Calculated properties

Formula; Symmetry; Method; 400–700 nm absorption cross section per volume of a sphere in water in the small-particle limit [μm²/μm³]; 700–1350 nm absorption cross section per volume of a sphere in water in the small-particle limit [μm²/μm³]
Ti6AlP2; P-62m; DFT-r2SCAN; 15; 3.7
CsAmS2; R-3m; r2SCAN+rVV10; 7.1; 1.7
1T-TiSeS; -; r2SCAN+rVV10; 16; 3.1
Rb2NiBr6; Fm-3m; r2SCAN+U+rVV10; 13; 21
Nb6Mo5Ir; Immm; DFT-r2SCAN; 11; 3.5
Sr2CaPt; Cmcm; r2SCAN+rVV10; 45; 7.8
BaPt4Al6; P-6m2; DFT-r2SCAN; 23; 4.5
ZnGa8Al6; P-3; DFT-r2SCAN; 5.4; 1.5
Zr2NiGeSi; C2/m; DFT-r2SCAN; 13; 5.0
LaIrZn3; Cmcm; DFT-r2SCAN; 18; 4.6
Sc3TiNi4; P4/mmm; DFT-r2SCAN; 16; 9.2
Ba2Sr6IrPt; Fm-3m; DFT-r2SCAN; 32; 9.9
Ba2AgZn2; C2/m; DFT-r2SCAN; 42; 5.3
Hf2CoCuSn2; P3m1; DFT-r2SCAN; 10; 3.5
Ca3CuGe3; C2/m; DFT-r2SCAN; 11; 6.2
La2ScPt3Sn4; P-4m2; DFT-r2SCAN; 17; 6.8